Computed values

- MgHg<sub>2</sub>Te<sub>3</sub> (magnesium mercury telluride) (Imm2), (010) surface plane, t<sub>film</sub> = 20.6 Å: HSE EA 4.38 eV